{"formula": "4H-SiC", "case": "Cl atom occupying a C lattice site adjacent to F at an interstitial site (Cl_C–Fᵢ), C(h) site, total magnetization 0 μ_B (q = 0) and 1 μ_B (q = -1), metastable structure at q = 0", "xc": "HSE06 + one-dimensional multiphonon theory", "remark": "a lower electronic state was found; such values missed their lab check badly, and real capture can be far faster", "direct multiphonon electron capture cross-section at 300 K, charge state 0 [cm²]": 3.6e-16, "direct multiphonon electron capture cross-section at 150 K, charge state 0 [cm²]": 4.5e-16, "direct multiphonon electron capture cross-section at 450 K, charge state 0 [cm²]": 3.4e-16, "electron capture coefficient Cn at 300 K by direct multiphonon capture, initial charge state 0 [cm³/s]": 7.2e-09, "Ea of the electron capture cross section around 300 K, defect initially in charge state 0 [eV]": -0.01}